When V_O–H complex with a single H in low-density a-InGaZnO4 (density 5.24 g/cm³) (charge 0, with H bonded to Zn at 1.64 Å, Zn at 1.71 Å, and 2.79 Å from the nearest O) is calculated with DFT-r2SCAN (remark: a learned potential made the glass), the H Bader charge is -0.40 e.

When the ligand transfer O* + SOCl2 → O-SOCl* + Cl*, which hands Cl to a top Y atom (originally bonded to 5 O) on adsorbate-free Y2O3(111) (bixbyite) (1.94 nm² cell) is calculated with transition-state theory on rev-vdW-DF2//r²SCAN+rVV10 (remark: not checked against measurements; a lower path may exist), the lg(k/s⁻¹) at 150 °C, reactant already adsorbed is 5.9, the lg(k/s⁻¹) at 250 °C, reactant already adsorbed is 7.1 and the lg(k/s⁻¹) at 350 °C, reactant already adsorbed is 8.0.

We ran rev-vdW-DF2 on *MoOF3 → *MoF3 + *O over Mo(111) (remark: this method missed its lab check) and found that its activation energy from the adsorbed reactant is 0.69 eV.

We ran r²SCAN+rVV10 on the reaction Hf(NMe2)4 → HfC8H24N4(H)* (in which the surface's O-H bond parts, with what it took from the surface in brackets; Hf(NMe2)4 = tetrakis(dimethylamido)hafnium) at a full inhibitor layer of aniline (bound by aniline + OH* → C6H6N* + H2O; 4.2 per nm²), less one molecule per cell, on amorphous HfO2 with 6.7 OH per nm² (1.19 nm² cell) (remark: not checked against measurements; one patch of a glass that a learned potential made) and found that its E(adsorbed products) − E(separated reactants) is -1.35 eV.

When a freestanding (011)-oriented nonpolar Pbcn Hf0.5Zr0.5O2 thin film with a thickness of 12 cation layers (indexed on a 4.9 × 5.7 × 5.2 Å cell, Hf and Zr in alternate planes, bare) is calculated with r²SCAN+rVV10 (remark: this method missed its lab check), the deviation of the cation interplanar spacing d_1,2 from its bulk value (planes indexed from the higher-vacuum-level surface) is -19.1 %, the deviation of the cation interplanar spacing d_2,3 from its bulk value (planes indexed from the higher-vacuum-level surface) is 2.1 %, the deviation of the cation interplanar spacing d_3,4 from its bulk value (planes indexed from the higher-vacuum-level surface) is 4.0 %, the deviation of the cation interplanar spacing d_4,5 from its bulk value (planes indexed from the higher-vacuum-level surface) is -2.6 %, the deviation of the cation interplanar spacing d_5,6 from its bulk value (planes indexed from the higher-vacuum-level surface) is -0.8 % and the deviation of the cation interplanar spacing d_6,7 from its bulk value (planes indexed from the higher-vacuum-level surface) is 1.4 %.

When interstitial H near the Si3N4/Al0.25Ga0.75N interfaces on both polar faces (5.4 Å into the amorphous Si3N4 from interface 2, the N face, (000-1), of Al0.25Ga0.75N against Si3N4, bonded to 1 N at charge +1, bonded to 1 Si at charge -1) is calculated with TASK (remark: one site in one model; includes a wider rearrangement of the stack; not converged with the cell's size; the same calculation in HSE06 missed its lab check), the disproportionation energy U_eff for 2 D^q → D^(q+1) + D^(q−1), q = 0 is -2.44 eV.

When the etch step *RuO3 + *Cl → RuO3Cl(g) (the Ru is an adatom, and takes Cl from the terrace) on Ru(0001) with 4.0 Cl per nm² on its terrace (1.01 nm² cell) is calculated with RPBE//r²SCAN+rVV10 (remark: not checked against measurements; a higher saddle may lie on the way; a lower path may exist; a structure isn't fully relaxed; the product is barely a minimum), the reverse barrier from the adsorbed products is 0.05 eV.

When Ti(CH2)(ads) on TiSi(210) (Si-term., b < c < a) is calculated with rev-vdW-DF2, the max. C-H bond length (adsorbate) is 1.14 Å.

When an isolated pair of neutral Si and Ru atoms (lowest electronic state found, relative to the separate atoms) is calculated with scalar-relativistic PBE0 (remark: not checked against measurements), the interaction energy at a separation of 0.2 Å is 11111.7 eV, the interaction energy at a separation of 0.25 Å is 6804.8 eV, the interaction energy at a separation of 0.3 Å is 4461.6 eV, the interaction energy at a separation of 0.35 Å is 3101.2 eV, the interaction energy at a separation of 0.4 Å is 2218.7 eV and the interaction energy at a separation of 0.45 Å is 1587.6 eV.

When the gas-phase dissociative electron attachment e⁻ + ZrCl3(NHtBu) → ZrCl2(NHtBu)⁻ + Cl is calculated with r²SCAN-D4//ωB97X-D3(BJ) (remark: not checked against measurements), the thermochemical reaction threshold ΔE(0 K) is 4.38 eV.

When a Cl atom (bonded to Si; one of 2 alike) of intact adsorbed Si2Cl6 on bare Rh(111) (coverage 1.01 per nm²) is calculated with r²SCAN ΔSCF on r²SCAN+rVV10 geometries (remark: not checked against measurements; at best metastable, as a reacted form is lower), the Cl 2p3/2 XPS shift due to initial-state effects, relative to Si-bound Cl in Si2Cl6 vapor, after adding the work function of the surface without adsorbate is 0.50 eV.

We ran r²SCAN+rVV10//rev-vdW-DF2 on the reaction CH3CHCHC* → CH2CHCHC* + H* on Ni(111) (remark: not checked against measurements) and found that its ΔE_rxn (species adsorbed separately) is -0.47 eV.